Al3GaN2AsP [Cm, No. 8]; HISS; mixing enthalpy with respect to Cmm2 Al3GaN2As2 and Cmm2 Al3GaN2P2 4.282 meV/atom